Q: What does r2SCAN+rVV10 give for KPuH2Br8 (P-1, no. 2)?
A: The nearest-neighbour H–Br distance is 1.45 Å, the nearest-neighbour Pu–Br distance is 2.67 Å and the nearest-neighbour K–Br distance is 3.25 Å.

Task: estimate the r2SCAN result for Pt7ZnSi2 (I4/mmm).
Answer: density of states at the Fermi level with spin-orbit coupling 0.42 per eV per atom and cohesive energy per atom with spin-orbit coupling (SOC) 5.26 eV atom⁻¹

Q: What does r2SCAN give for ScPd2Sb (Pmmn, no. 59)?
A: The density of states at the Fermi level with spin-orbit coupling is 0.12 per eV per atom.

Task: estimate the r2SCAN+rVV10 result for C10H9ClN4S (P-1).
Answer: modulus of rigidity (G) 4.0 GPa, modulus of elasticity in tension 10.8 GPa, negative ratio of transverse to axial strain 0.34, mass density 1.54 g/cm³, modulus of hydrostatic compression 9.6 GPa and universal anisotropy index (5G_V/G_R + K_V/K_R − 6) 8.5

Task: estimate the r2SCAN result for Na3ReO4(OH)2 (P21/m, no. 11).
Answer: mean Bader charge on sodium atoms 0.89 e, mean Bader charge on rhenium atoms 3.06 e, mean Bader charge on oxygen atoms -1.15 e and mean Bader charge on hydrogen atoms 0.57 e

Q: What does r2SCAN give for Mg2Rh5PtB2 (P4/mbm)?
A: The number of 4d electrons per rhodium atom in filled states is 8.4, the rhodium 4d band centre (filled states only, Fermi level at zero) is -2.85 eV, the number of 5d electrons per platinum atom in filled states is 8.9, the platinum 5d band centre (filled states only, Fermi level at zero) is -3.33 eV, the number of 2p electrons per boron atom in filled states is 2.4 and the boron 2p band centre (filled states only, Fermi level at zero) is -4.69 eV.

Q: What does r2SCAN give for Ba2SrLaO4 (P2/m, no. 10)?
A: The visible light transmittance of a 10 nm film is 93 %, the energy width ΔE of the hyperbolic window is 0.00 eV and the average imaginary part of the interband relative permittivity (800–2500 nm) is 0.69.

Q: What does r2SCAN+rVV10 give for NaAgBiCl6 (C2/c, no. 15)?
A: The mean energy of the filled chlorine 3p states measured from the valence band edge is -1.91 eV.

Q: What does r2SCAN+U+rVV10 give for YCrBr6 (C2, no. 5)?
A: The nearest-neighbour Cr–Br distance is 2.52 Å and the nearest-neighbour Y–Br distance is 2.78 Å.

Task: estimate the HSE06 result for C12H7CeN2O7 (Cc, no. 9).
Answer: theoretical direct gap E_g^dir 2.28 eV

Q: What does r2SCAN+U give for Cu3Mo4O12 (R-3, no. 148)?
A: The K_0 is 222 GPa.

Q: What does r2SCAN+rVV10 give for the 119Sn Mössbauer effect in Sc4SnSbTe2 (P2/m, no. 10)?
A: The Sn Mössbauer isomer shift with respect to CaSnO3 or SnO2 is 1.89 mm/s and the Mössbauer quadrupole splitting of tin is 0.03 mm/s.